DFT results

[r2SCAN] Ta4Nb4Cr12Co3Ni (C2/m): theoretical band gap = 0.00 eV
[PBEsol] Mn2FeAs (F-43m, cubic), (110) face, 4.0 Å film: theoretical band gap = 0.00 eV
[r2SCAN] Y3In3Se5S (Cm, monoclinic): theoretical band gap = 1.01 eV
[r2SCAN-L] NbWS3Se (P1, triclinic): theoretical band gap = 0.00 eV
[PBEsol] Pd8InAl2 (C2/m, monoclinic), (100) face, 12.9 Å film: theoretical band gap = 0.00 eV
[r2SCAN] InGaAl4As6 (Cm, monoclinic): theoretical band gap = 1.74 eV
[HSE06] NbPd (P4/mmm, tetragonal): theoretical band gap = 0.00 eV
[SG4] Ni6SiS2 (I4mm, tetragonal), (100) face, 6.9 Å film: theoretical band gap = 0.00 eV